Calculated properties

## Al₂NP (space group R3m), -3.6% biaxial strain in the (0001) plane
DFT (LDA) results
strain energy: 25.53 meV per atom
average in-plane stress (tensile positive): -6.781 GPa

## Mo₂W₂S₇Se (space group P3m1), +1.5% biaxial strain in the (0001) plane, other dimensions held
r2SCAN+D3(BJ) results
strain energy: 7.381 meV per atom
average in-plane stress (tensile positive): 4.199 GPa

## cubic boron nitride, +3.6% uniaxial strain along [001]
DFT-r2SCAN results
strain energy: 17.97 meV per atom
uniaxial stress (tension positive): 27.36 GPa

## In5As4Sb (space group R3m), +1.5% uniaxial strain along [11-20], other dimensions held
PET-MAD-S 1.6 (machine-learned potential) results
strain energy: 1.760 meV per atom
uniaxial stress (tension positive): 1.285 GPa